Simulation summary

strained cells' levels (r2SCAN, without spin-orbit coupling) predicts that Nb2Se9 in P-1, No. 2 has a holes' deformation potential of 0.3 eV.

strained cells' levels (r2SCAN, without spin-orbit coupling) gives Mg2SeS in P-4m2, No. 115 a holes' deformation potential of 3.4 eV.

strained cells' levels (r2SCAN, without spin-orbit coupling) predicts that HgP2 in P63/mmc, No. 194 (temperature: 600, bands: hse06, carriers: holes, doping: 21) has a holes' deformation potential of 3.9 eV.

strained cells' levels (r2SCAN, without spin-orbit coupling) predicts that AgCd2AlS4 in I-42m, No. 121 has a holes' deformation potential of 1.2 eV.

strained cells' levels (r2SCAN, without spin-orbit coupling) predicts that ScNbNi2Sn2 in R3m, No. 160 has a holes' deformation potential of 2.3 eV.

strained cells' levels (r2SCAN, without spin-orbit coupling) gives SrGa4Se7 in Pc, No. 7 (temperature: 900, bands: hse06, carriers: holes, doping: 19) a holes' deformation potential of 1.2 eV.

strained cells' levels (r2SCAN, without spin-orbit coupling) gives Ca9Sn3O2 in P-3m1, No. 164 a holes' deformation potential of 2.2 eV.

strained cells' levels (r2SCAN, without spin-orbit coupling) gives AgGaO2 in Pna21, No. 33 a holes' deformation potential of 3.1 eV.

strained cells' levels (r2SCAN, without spin-orbit coupling) predicts that Mg4Te3Se in Pmm2, No. 25 (temperature: 600, bands: hse06, carriers: holes, doping: 19) has a holes' deformation potential of 3.1 eV.

strained cells' levels (r2SCAN, without spin-orbit coupling) predicts that Ba2InO3F in P4/nmm, No. 129 has a holes' deformation potential of 2.0 eV.

strained cells' levels (r2SCAN, without spin-orbit coupling) gives CdGaSbTe in R3m, No. 160 a holes' deformation potential of 2.2 eV.